Q: What does DFT-PBEsol give for H solute at the Σ9 (114)[1-10] STGB in fcc Ir (areal solute density 0.8 atoms/nm²) (remark: the same calculation in r2SCAN missed its lab check; a lower structure may exist)?
A: The segregation energy from its most stable site in bulk Ir (negative if bound) (most stable site) is -0.76 eV.